Q: What does PBEsol give for S at the coincidence interface of Cu(111) with Mo(110) (one solute atom per 1.11 nm², matched at 10:8 surface cells, rotated by 5.3°, Mo strained by 0.3% and -1.7%) (remark: the same calculation in r2SCAN missed its lab check; an idealized interface, with no sites tried inside the Mo; the conductor would break within itself first)?
A: The ΔW_sep per solute atom (Rice-Wang), solute on the Cu fracture surface, negative for embrittlement is -1.27 eV.

Task: estimate the r2SCAN with half a core hole result for an O atom (neighbours Ga at 1.90 Å (which has 4 O), Zn at 1.95 Å (4 O), In at 2.18 Å (5 O), In at 2.36 Å (6 O); 2.63 Å from the defect) at an O vacancy (charge 0; the missing O was bonded to 1 In, 1 Ga and 2 Zn; nearest metals Ga at 1.5 Å, Zn at 1.5 Å, In at 2.2 Å, Zn at 2.5 Å and Zn at 3.6 Å) in a-InGaZnO₄ (cooling rate 3 K/ps) (remark: such values missed their lab check; a learned potential made the glass).
Answer: defect-induced shift of the same atom's O K-edge onset -0.46 eV and O K-edge NEXAFS centroid shift referenced to the same atom without the defect -0.24 eV

Q: What does one-shot HSE06 on r2SCAN+rVV10 orbitals and geometries give for an unsupported 8-cation-layer (011) slab cleaved from ferroelectric o-ZrO₂ (Pca21) (P ∥ c, 2 H₂O(ads) per face, 38 Å² cell) (remark: the same calculation in r2SCAN+rVV10 missed its lab check; includes the effect of the field from its faces' net charge; the bare film is only metastable; it may have no barrier to the lower form; only metastable)?
A: The [E(slab + n H₂O) − E(bare slab) − n E(H₂O)]/n is -1.454 eV.

Q: What does harmonic transition-state theory on RPBE//rev-vdW-DF2 give for RhCl(CO)₂* → RhCl(CO)* + CO* on Rh(211) with 7.5 CO/nm² preadsorbed (surface cell area 1.07 nm²) (remark: the saddle has no imaginary mode on a rigid slab; the saddle is mainly another motion than the bond's breaking; may be too fast, as any rise to the separated fragments isn't counted)?
A: The log10 k_fwd (s⁻¹) at 200 °C is 10.4, the log10 k_fwd (s⁻¹) at 300 °C is 10.7 and the log10 k_fwd (s⁻¹) at 400 °C is 10.9.

Q: What does B3LYP-D4/C-PCM give for the aqueous Al–N cleavage intermediate of Al(OH)₂(H₂O)-NH₂ (cluster model for AlN) with HBr as the attacking reagent (3 further explicit waters, etchant at 1 mol/L, its parts already together, a path on which the metal first binds the new group; at this point: with the bond whole and a new group other than water on the metal)?
A: The Al-N bond distance (bond to the leaving group) is 1.966 Å, the Al-Br bond length (entering group) is 2.668 Å and the angle between the newly bound group and the leaving group at the reaction center is 86 deg.

Task: estimate the ωB97X-D3(BJ) result for the gas-phase GaF₃···GeH₄ adduct formed prior to ligand exchange to GaHF₂ and GeH₃F (spin singlet).
Answer: d(Ge–F) for the bond formed by the reaction 3.09 Å and Ge–F Mayer BO (bond made in the reaction) 0.03

Task: estimate the r2SCAN with semicore states result for an O atom (bonded to 3 Ga at 1.84 to 2.03 Å) (the lower in coupling of 2 such) in amorphous Ga-Zn mixed oxide with a molar Ga-to-Zn ratio of 5:1 (quenched sample no. 4, free of defects) (remark: such values missed their lab check; a learned potential made the glass; the sign means little, as η is near 1).
Answer: ¹⁷O quadrupole coupling constant (C_Q) -4.32 MHz

Q: What does rev-vdW-DF2 give for the transfer of SiI from adsorbed cyclo[C(CH₂CH₃)(SiI)CHCHCHCH] to the (Co,Si)-terminated (110) face of CoSi₂ to leave an adsorbed EtCp ligand (remark: this method missed its lab check; the barrier may be too low, as DFT didn't follow the whole path)?
A: The intrinsic activation energy of the surface step, from the adsorbed reactant is 0.67 eV.